With PBE, we obtain for the Ta3Ga2 (100) surface in P4/mbm, tetragonal (6.9 Å film) an E_vac − EF of 4.31 eV.